[r²SCAN] Na-Ac-Pt compound NaAc3Pt8 in #160: net moment = 0.00 μB per atom